According to r²SCAN+rVV10, the (201) surface plane of CdSbSe2Cl (Pnma) has a γ_surf of 0.4 J/m².